Computed values

## slab model of the tetragonal ZrO2 (112) surface (P42/nmc, free-standing, 16 cation layers), clean slab, indexed to a 3.6 × 3.6 × 5.2 Å bulk cell
r²SCAN+rVV10 results
remark: not checked against measurements
mean cation Bader charge in cation layer 1 (counted from the surface, mean of both faces): 2.60 e
mean cation Bader charge in cation layer 2 (counted from the surface, mean of both faces): 2.66 e
mean cation Bader charge in cation layer 3 (counted from the surface, mean of both faces): 2.69 e
mean cation Bader charge in cation layer 4 (counted from the surface, mean of both faces): 2.68 e
mean cation Bader charge in cation layer 5 (counted from the surface, mean of both faces): 2.69 e
mean cation Bader charge in cation layer 6 (counted from the surface, mean of both faces): 2.69 e

## a free-standing (011) film of 8 cation layers cut from monoclinic (P21/c) Hf0.5Zr0.5O2, Hf and Zr in alternate planes, at +3% biaxial strain, bare
r²SCAN+rVV10 results
remark: not checked against measurements
mean cation Bader charge in cation layer 1 (counted from the face with the higher vacuum level): 2.59 e
mean cation Bader charge in cation layer 2 (counted from the face with the higher vacuum level): 2.66 e
mean cation Bader charge in cation layer 3 (counted from the face with the higher vacuum level): 2.67 e
mean cation Bader charge in cation layer 4 (counted from the face with the higher vacuum level): 2.67 e
mean cation Bader charge in cation layer 5 (counted from the face with the higher vacuum level): 2.67 e
mean cation Bader charge in cation layer 6 (counted from the face with the higher vacuum level): 2.67 e

## unsupported 8-cation-layer (011) slab cleaved from ferroelectric o-HfO2 (Pca21), polar axis along c, clean surfaces, labeled by the as-cut polarization
r²SCAN+rVV10 results
remark: not checked against measurements; the film left that phase as it relaxed, and what it became depends on the search
mean cation Bader charge in cation layer 1 (counted from the polarization's positive face): 2.61 e
mean cation Bader charge in cation layer 2 (counted from the polarization's positive face): 2.63 e
mean cation Bader charge in cation layer 3 (counted from the polarization's positive face): 2.64 e
mean cation Bader charge in cation layer 4 (counted from the polarization's positive face): 2.65 e
mean cation Bader charge in cation layer 5 (counted from the polarization's positive face): 2.65 e
mean cation Bader charge in cation layer 6 (counted from the polarization's positive face): 2.64 e